Calculated properties

Compound & Space group & Theory & Result \\
\hline
Ru5Ti4Zr & P4/mmm & r²SCAN & bulk modulus 220 GPa \\
CuIn4MnS8 & R3m & r²SCAN & site moments (Cu) -0.15 μB; site moments (Mn) 3.99 μB \\
Sc6SiP2Se3 & C2/m & r²SCAN & bulk modulus 90 GPa \\
C12H18N6O & C2/c & r2SCAN+rVV10 & electron mass (along [10−1]) 3.4 m_e; electron mass (at 13° from [101]) 32 m_e \\
KNaNpSe3 & P21/m & r2SCAN+rVV10 & mean Bader charge (K) 0.79 e; mean Bader charge (Na) 0.86 e; mean Bader charge (Np) 1.91 e; mean Bader charge (Se) -1.19 e \\
Ag2ScSe4Y & P2/m & r²SCAN & electron density of states mass 2.0 m_e; effective density of conduction states at 300 K 7e+19 per cm³; distance to the next conduction band 0.01 eV; hole mass 0.40 m_e; hole density of states mass 0.54 m_e; effective density of valence states at 300 K 1e+19 per cm³ \\
Ir3Re & P63/mmc & r²SCAN & permittivity at 633 nm (ε1) 5.4; permittivity at 633 nm (ε2) 30 \\
CaO6SiTe & P-31c & r²SCAN & field gradient Vzz (Ca) -2.06 ×10²¹ V/m²; field gradient's asymmetry (Ca) 0.00; quadrupole coupling size (Ca) 2.03 MHz; highest NQR line (Ca) 0.435 MHz; field gradient Vzz (Si) 0.29 ×10²¹ V/m²; field gradient's asymmetry (Si) 0.00 \\
FeGeSe & P21/c & r²SCAN & elastic constant (C44) 137 GPa; elastic constant (C55) 126 GPa; elastic constant (C66) 75.6 GPa; elastic constant (C15) 2.0 GPa; elastic constant (C25) -1.1 GPa; elastic constant (C35) 1.8 GPa \\
CuInS2 (copper indium sulfide) & Pnma & r²SCAN & elastic constant (C44) 25.4 GPa; elastic constant (C55) 31.5 GPa; elastic constant (C66) 26.7 GPa \\
AgAuTeSe3 & P21/m & r2SCAN+rVV10 & volume 24.9 Å³ per atom \\
MnNa2NpSe4 & P2/m & r²SCAN & energy of formation -1.41 eV per atom \\
BiLaS3 & P21/c & r2SCAN shifted to the HSE06 gap + spin-orbit coupling & refractive index at long wavelengths 3.02; electronic permittivity 9.09; refractive index at 589 nm 3.85; birefringence at long wavelengths 0.246; birefringence at 589 nm 0.702; onset of direct absorption at 1 per μm 2.01 eV \\
B2CoGeO6 & R-3 & r2SCAN+U & electron density of states mass 19 m_e; effective density of conduction states at 300 K 2e+21 per cm³; distance to the next conduction band of its spin 0.78 eV; distance to the conduction bottom of the other spin 0.74 eV; hole mass 10 m_e; hole density of states mass 20 m_e \\
Mg3Sb & Pm-3m & r²SCAN & volume 22.4 Å³ per atom \\
IrRh3Si4Y2 & P-4m2 & r²SCAN & mean Bader charge (Y) 1.78 e; mean Bader charge (Rh) -1.06 e; mean Bader charge (Ir) -1.79 e; mean Bader charge (Si) 0.35 e \\